formula & system & theory & remark & onset of the O K-edge absorption (where the cross-section reaches 0.25 Mb) [eV] & centroid of the O K-edge absorption (over 528 to 548 eV) [eV] & peak energy of the O K-edge absorption (1st of 2 peaks) [eV] & peak energy of the O K-edge absorption (2nd of 2 peaks) [eV] \\
\hline
amorphous phase of InGaZnO$_4$ (3 K/ps quench) & O atom (neighbours Ga at 1.88 Å (which has 4 O), Ga at 1.89 Å (3 O), Ga at 1.92 Å (4 O); 3.01 Å from the defect) at an O vacancy (charge 0; the missing O was bonded to 1 In and 2 Ga; nearest metals Ga at 1.7 Å, In at 1.9 Å, Ga at 2.4 Å, In at 3.3 Å and Ga at 3.4 Å), 1 eV broadening, energies calibrated against the measured ZnO peak & r2SCAN with half a core hole & such values missed their lab check; a learned potential made the glass & 532.91 & 539.28 & 535.6 & 539.0 \\